First-principles data

Ni(EtCp)2 adsorbed on Al/Ni-terminated NiAl(110) precovered with 7.3 CH3 per nm², 1.64 nm² cell | rev-vdW-DF2 (remark: this method missed its lab check on clean surfaces) | adsorption energy (negative values indicate binding) -0.76 eV | change in adsorption energy relative to the clean surface (positive = weaker binding) 0.28 eV
ordered Hf0.5Zr0.5O2 (Pc, #7), Sc_Hf-H_i complex, net spin 1 μB at charge +1 and 0 μB at charge 0, in a metastable form at charge +1 | DD-r2SCAN (remark: such values missed their lab check) | effective phonon energy at charge +1, +1/0 configuration coordinate 33 meV | Franck–Condon relaxation energy in charge state 0 after a vertical transition from charge state +1 1.35 eV | Huang–Rhys factor in charge state 0, starting from the geometry of charge state +1 33 | effective phonon energy at charge 0, +1/0 configuration coordinate 36 meV | PL FWHM (0 K, electron capture, initial charge +1) 0.57 eV
Ta(110) whose terrace holds 4.9 Cl atoms per nm², etch step *TaCl2 + *Cl → TaCl3(g) (the Ta is an adatom, and takes Cl from the terrace), 1.23 nm² cell | r2SCAN+rVV10 | q_Bader(Ta, reacting atom) at the TS 0.55 e | q_Bader(Cl, reacting atom) at the TS -0.74 e
HfO2 (Pca21), C on O's site next to Mg on Hf's site, charge +4, at a 4-fold site of O, C1 symmetry, local vibrational mode: the 2nd highest of 4 | HSE06 at r2SCAN's lattice (remark: its lab check passed, but had no case like this) | harmonic frequency ω 1431 cm^-1